Within PBEsol+DMFT, monoclinic MoV2N (C2/m) is found to have a max. long-lived d moment (PM state) of 0.179 μ_B, a maximum equal-time d-shell moment of 1.807 μ_B and an effective mass enhancement of 1.259.
Within hybrid DFT (HSE06), orthorhombic Mo3Cr (Immm) is found to have a cell volume per atom of 14.4 Å^3/atom.
Within hybrid DFT (HSE06), ZrIr2Ni (P4/mmm) is found to have a theoretical bandgap energy of 0.00 eV.
Within r2SCAN+D3(BJ), TaWSe3Te (P3m1) (remark: without LO-TO splitting) is found to have a highest phonon wavenumber at q = 0 (without LO–TO splitting) of 294 cm-1.
orthorhombic O (Cmcm) (at 3 GPa) was studied in vdW-DF-cx, where its lowest zone-center optical phonon frequency (negative if imaginary) equals 136.7 cm-1.
Within DFT (r2SCAN), orthorhombic Al2B3N5 (Imm2) (at 3 GPa) is found to have a cell volume per atom of 7.5 Å^3/atom.
cubic Ti3SnO8 (P-43m) was studied in hybrid DFT (HSE06), where its lowest zone-center optical phonon frequency (negative if imaginary) equals -215.7 cm-1.
rhombohedral InAl4NAs4 (R3m) was studied in PET-MAD-S 1.6 (machine-learned potential) (remark: without LO-TO splitting), where its highest phonon wavenumber at q = 0 (without LO–TO splitting) equals 703 cm-1.
Within optPBE-vdW, rhombohedral SrCa2TeO6 (R-3) is found to have a formation energy per atom of -2.54 eV atom⁻¹.
tetragonal ScZr2Si (I-4m2) was studied in PET-OMAD-S (machine-learned potential), where its formation energy per atom equals -0.42 eV atom⁻¹.
orthorhombic Cd2HgZnS4 (Amm2) was studied in DFT-PBEsol, where its directionally averaged hole effective mass (harmonic mean) equals 0.236 m_e, its G_VRH equals 19.76 GPa, its E_VRH equals 53.74 GPa, its ν_H equals 0.360 and its polycrystalline longitudinal elastic wave velocity v_l equals 4.054 km/s.
monoclinic Na2Sc2S3Te (C2) was studied in hybrid DFT (HSE06), where its theoretical E_g^dir equals 3.502 eV.
Z phase (NbCrN) was studied in OFR2, where its near-Fermi-level density of states (DOS, window half-width ≈ 0.2 eV) equals 0.379 states/eV per atom.
Within hybrid DFT (HSE06), rhombohedral ordered Si2.5Ge1.5C (R3m) (at 4 GPa) is found to have a theoretical bandgap energy of 0.00 eV.
Within r2SCAN+rVV10, tetragonal Sc2MoSi5 (I4mm) is found to have a cell volume per atom of 15.1 Å^3/atom.
Within DFT-PBEsol, CsCl-type KH (Pm-3m) (+2.4% biaxial strain in the (001) plane) is found to have an ε(0) of 12.7.